Computed values

We ran LAK on BaCaLa2Cu [P4/mmm] (remark: doubtful: it includes the strain energy of another functional's geometry) and found that its ΔEf is 0.07 eV per atom.
We ran HISS+SOC on NiSn2 [Pnnm] (remark: doubtful: it relaxed to a cell whose proportions differ from the given one's by over 8%) and found that its calculated band-gap energy is 0.00 eV.